Calculated properties

formula; space group; functional; result
Ni2In-type MnCoSi; P63/mmc; r2SCAN; "strain at the best match to Si(111) that keeps its symmetry 2.1 %; smallest cell that fits Si(111) within 2% 167 Å²; strain at the best simple match to Si(111) that keeps its symmetry 2.1 %; strain at the best simple match to Si(111) 2.1 %"
Y4Zn2As2O5; R-3m; r2SCAN; "strain at the best match to Si(111) that keeps its symmetry 0.0 %; smallest cell that fits Si(111) within 2% 13 Å²; strain at the best simple match to Si(111) that keeps its symmetry 0.0 %; strain at the best simple match to Si(111) 0.0 %"
NdZnPO; R-3m; r2SCAN; "strain at the best match to Si(111) that keeps its symmetry 3.3 %; smallest cell that fits Si(111) within 2% 167 Å²; strain at the best simple match to Si(111) that keeps its symmetry 3.3 %; strain at the best simple match to Si(111) 3.3 %"
Ag6Mo2O7ClF3; P3m1; r2SCAN; "strain at the best match to Si(111) that keeps its symmetry 3.4 %; strain at the best simple match to Si(111) that keeps its symmetry 3.4 %; strain at the best simple match to Si(111) 3.4 %"